{"compound": "CsF3Na2", "space_group": "Immm", "system": "(010) surface, film thickness 11.4 Å", "method": "SOGGA", "ionization potential [eV]": 5.90}
{"compound": "BaCaO2", "space_group": "Pnma", "system": "yttrium substituting for barium, 1 out of 8", "method": "PET-OMat-S+D3(BJ) (machine-learned potential)", "substitution energy [eV]": -0.72}
{"compound": "Co3CuMo4Nb4Ti4", "space_group": "P-43m", "method": "HSE06", "D(E) averaged from about 0.4 eV below to about 0.4 eV above E_F [states/eV per atom]": 0.516}
{"compound": "CdGdPd", "space_group": "P-62m", "method": "BEEF-vdW", "remark": "doubtful: it includes the strain energy of another functional's geometry", "heat of formation [eV atom⁻¹]": -0.63}
{"compound": "InPt3", "space_group": "P6_3/mmc", "method": "r²SCAN+rVV10", "D(E) averaged from about 0.2 eV below to about 0.2 eV above E_F [states/eV per atom]": 0.806}
{"compound": "BaO3PtSr", "space_group": "C2/m", "method": "HSE06", "heat of formation [eV atom⁻¹]": -2.08}
{"compound": "AuNi4Sc", "space_group": "F-43m", "system": "neutral nickel-on-gold antisite, pure-element reservoirs, 24-atom supercell", "method": "optB88-vdW", "remark": "doubtful: it includes the strain energy of another functional's geometry", "energy of formation [eV]": 0.80}
{"compound": "AuCu4", "space_group": "Immm", "system": "neutral Cu vacancy (next to 4 Au and 8 Cu), 35-atom cell", "method": "r²SCAN+SOC", "D(E) averaged from about 0.4 eV below to about 0.4 eV above E_F [states/eV per atom]": 0.287}
{"compound": "CoNb2Si2", "space_group": "Immm", "method": "PET-OMat-S (machine-learned potential)", "cell volume per atom [Å³ per atom]": 14.3}
{"compound": "Al6AuPd5", "space_group": "P2/m", "system": "(001) surface, film thickness 19.5 Å", "method": "HSE06", "vacuum work function [eV]": 4.84}
{"compound": "AuPd5V2", "space_group": "I4/mmm", "method": "r2SCAN", "remark": "not the ground state", "mass density [g/cm3]": 11.51, "mean nearest-neighbour distance [angstrom]": 2.760, "cell length a [angstrom]": 5.565, "c lattice constant [angstrom]": 7.741, "average distance between Pd and its 12 nearest neighbours [angstrom]": 2.767, "average distance between Au and its 12 nearest neighbours [angstrom]": 2.767}
{"compound": "AlBaGeZn2", "space_group": "I4mm", "system": "neutral zinc-site vacancy, pure-element reservoirs, 25-atom supercell", "method": "HSE06", "remark": "doubtful: it includes the strain energy of another functional's geometry", "energy of formation [eV]": 1.17}
{"compound": "AgMnZrS4", "space_group": "Imma", "method": "PBEsol", "remark": "not the ground state", "largest on-site spin moment [μB]": 3.417}
{"compound": "Pd6Sb4Y", "space_group": "P-6m2", "method": "HSE06", "D(E) averaged from about 0.4 eV below to about 0.4 eV above E_F [states/eV per atom]": 0.325}
{"compound": "Fe2IrZn", "space_group": "Cmmm", "system": "neutral zinc-site vacancy, pure-element reservoirs, 32-atom supercell", "method": "MACE-MPA-0 (machine-learned potential)", "energy of formation [eV]": 1.50}
{"compound": "Hf4ScZn5", "space_group": "P4/mmm", "system": "(110) surface, film thickness 9.2 Å", "method": "r²SCAN+SOC", "remark": "doubtful: it includes the strain energy of another functional's geometry", "surface energy σ [J m-2]": 1.82}
{"compound": "Hf2Se3Te", "space_group": "P2/m", "system": "neutral selenium-site vacancy (site 3 of 3), supercell size: 24 atoms", "method": "r²SCAN+D3(BJ)-ATM", "remark": "doubtful: the moment doesn't fit the electron count, so bands are partly filled on this k-mesh", "total magnetic moment per cell [μB]": 1.703, "largest on-site spin moment [μB]": 0.210}
{"compound": "Pb2SSe3Sn2", "space_group": "P4mm", "method": "HLE16", "average electron effective mass [m0]": 0.20}
{"compound": "Al2La8SSb2Se3", "space_group": "C2/m", "method": "r2SCAN", "cell volume per atom [Å³ per atom]": 31.1}
{"compound": "Au3In", "space_group": "Pmmn", "system": "(001) surface, film thickness 15.4 Å", "method": "r2SCAN", "surface energy σ [J m-2]": 0.65}
{"compound": "Rh3SbZn2", "space_group": "P-3m1", "method": "r²SCAN+SOC", "remark": "doubtful: it includes the strain energy of another functional's geometry", "heat of formation [eV atom⁻¹]": -0.47}
{"compound": "WS2O", "space_group": "P6/mmm", "method": "PBEsol", "D(E) averaged from about 0.4 eV below to about 0.4 eV above E_F [states/eV per atom]": 0.370}
{"compound": "Si7Sn3", "space_group": "Imm2", "system": "bismuth substituting for silicon (site 1 of 7), 1 out of 21", "method": "TM", "D(E) averaged from about 0.4 eV below to about 0.4 eV above E_F [states/eV per atom]": 0.173}
{"compound": "AgCu3S8Sn2Zn2", "space_group": "P1", "method": "PBEsol+D3", "remark": "doubtful: it includes the strain energy of another functional's geometry", "heat of formation [eV atom⁻¹]": -0.44}